Calculated properties

[harmonic transition-state theory on rev-vdW-DF2] dissociation of adsorbed BN(CH3)2 into adsorbed N(CH3)2 and B on Mo(111) (remark: this method missed its lab check on barriers; a lower minimum than the products' lies just after the saddle): log10 of the reverse rate constant in s⁻¹ at 300 °C, per site at unit coverages = 4.9
[harmonic transition-state theory on RPBE//rev-vdW-DF2] dissociation of adsorbed SiCl2I2 into adsorbed SiClI2 and Cl on the Ni/Si-terminated NiSi(111) surface (remark: a lower path, on which other bonds change too, may exist; only an estimate, as no saddle converged): log10 of the reverse rate constant in s⁻¹ at 300 °C, per site at unit coverages = -6.5, log10 of the reaction probability per gas-surface collision at 300 °C = -14.1